With r²SCAN+rVV10, we obtain for the Cd(0001) [P63/mmc]/NbO(100) [Pm-3m] interface a work of separation of 1.89 J/m², a shortest distance across of 2.88 Å and a contact potential of 0.48 eV.

Calculations on the Pt2Si3(0001) [P63/mmc]/Ag3Sn(100) [Pmmn] interface with r²SCAN+rVV10 yield a work of separation of 1.86 J/m², a shortest distance across of 2.69 Å and a contact potential of -0.22 eV.

Calculations on P4/nmm HfSiS(001) on F-43m GaAs(100) with r²SCAN+rVV10 (remark: this method failed a lab check: work of separation) yield a work of separation of 0.32 J/m².

With r²SCAN+rVV10, we obtain for monolayer MoSe2 stacked on monolayer ZrS2 a binding energy of 15.53 meV/Å², a spacing of 3.429 Å and an interface dipole of -0.096 eV.

Calculations on B in place of Si at the interface of CoSi2(001) on Si(001), sevenfold (1.69×10¹⁴ per cm²) with DFT (r2SCAN) (remark: another sort of site lies lower; the contact is strongly strained; an idealized interface; this method failed its lab check) yield an energy relative to the main interface site (in place of Co, in the interior of CoSi2) of -0.25 eV and an energy relative to the main interface site (in place of Si, in the interior of CoSi2) of 1.29 eV.

Calculations on the Ag(001)/MgTiO3(10−14) interface with r²SCAN+rVV10 yield a spacing of 1.78 Å.

Calculations on the Pd(111) [Fm-3m]/NiCl2(0001) [R-3m] interface with r²SCAN+rVV10 (remark: this method failed a lab check: work of separation) yield a work of separation of 0.57 J/m².

Calculations on Al(110)/PdS2 monolayer with r²SCAN+rVV10 with HSE06 band edges (remark: this method failed a lab check: a barrier's change between two contacts, against spectra) yield an electron barrier of 0.57 eV and a hole barrier of 1.667 eV.